- B2 PtMn (space group Pm-3m): PBEsol (remark: not the ground state; doubtful) electronic density of states near the Fermi level (within about 0.2 eV) 0.689 states/eV per atom, average vF 4.532 10⁵ m/s, spin polarization near the Fermi level -49.28 %
- TiPtSi (space group Pnma, No. 62), lattice parameters set to TiCoSi values: PBEsol average nearest-neighbour interatomic distance 2.316 angstrom, ⟨dNN⟩ (Pt site, 4-fold coordination) 2.320 angstrom
- TiNb2N3 (space group C2/m, No. 12), C2/m-ordered: PBE volume 10.4 Å³ per atom
- In3NAs2 (space group I-4m2, No. 119): r2SCAN (remark: without LO-TO splitting) ω_max(Γ) 391 cm-1